DFT results

Sb_3 cluster on monolayer MoS2, most stable horizontal arrangement by r2SCAN+rVV10 => shortest Sb-Sb distance in the cluster 2.71 Å, shortest interatomic distance to S in the surface 3.40 Å, Bader net charge on the supported cluster (positive = electron-deficient) 0.20 e, net Hirshfeld spin moment of the cluster 0.7 μB, cluster–support adhesion energy, E_adh (gas-phase cluster fixed in the adsorbed geometry as reference, positive for binding) 0.65 eV
cluster of 6 Sb atoms on Si(111) terminated by a single H on each top Si atom, most stable horizontal arrangement by r2SCAN+rVV10 (remark: the flat form isn't level) => shortest Sb-Sb distance in the cluster 2.67 Å, shortest interatomic distance to H in the surface 2.82 Å, Bader net charge on the supported cluster (positive = electron-deficient) 0.09 e, net Hirshfeld spin moment of the cluster 0.1 μB, cluster–support adhesion energy, E_adh (gas-phase cluster fixed in the adsorbed geometry as reference, positive for binding) 0.71 eV